DFT results

formula & symmetry & case & functional & result \\
\hline
In$_3$Ga$_2$P$_3$Sb$_2$ & R3m, #160 & +2% [1$\bar{1}$00] uniaxial strain & hybrid DFT (HSE06) & calculated band gap E$_g$ 0.0 eV \\
mercury titanate (HgTiO$_3$) & R$\bar{3}$, #148 & - & vdW-DF3-opt2 & mean atomic volume 13 Å³ per atom \\
Rh5Pt & Cmmm & - & DFT-PBEsol & density of states within about 0.2 eV of the Fermi energy 1.415 states/eV per atom; arithmetic mean of the Voigt and Reuss shear moduli 163.7 GPa; Young's modulus (Voigt–Reuss–Hill average) 414.5 GPa; Poisson's ratio (Hill) 0.266; speed of sound (longitudinal, polycrystalline) 5.996 km s⁻¹; transverse acoustic velocity v$_T$ in polycrystalline form 3.385 km s⁻¹ \\
La$_3$YSb$_2$Se$_2$ & Pm, #6 & - & DFT-PBEsol & density of states within about 0.4 eV of the Fermi energy 0.438 states/eV per atom; arithmetic mean of the Voigt and Reuss shear moduli 36.07 GPa; Young's modulus (Voigt–Reuss–Hill average) 91.87 GPa; largest normal-mode wavenumber at the simulation cell's Brillouin-zone center 173.9 cm-1; energy of mixing ΔE$_{mix}$ (reference states: La$_2$SbSe and Y$_2$SbSe, both in space group R$\bar{3}$m) 8.197 meV per atom; Poisson's ratio (Hill) 0.273 \\
SrMg$_2$PtGe & I4mm, #107 & - & SG4 & mean atomic volume 22 Å³ per atom \\
La6Zn4AlSn & I4/mmm & - & hybrid DFT (HSE06) & calculated band gap E$_g$ 0.0 eV \\
SrCaOTe & P6$_3$mc, #186 & - & SevenNet-l3i5 (machine-learned potential) & mean atomic volume 29 Å³ per atom \\
BaMg$_3$La$_2$ & P4/mmm, #123 & - & MACE-MPA-0 (machine-learned potential) & ΔE$_f$ -0.1 eV atom⁻¹ \\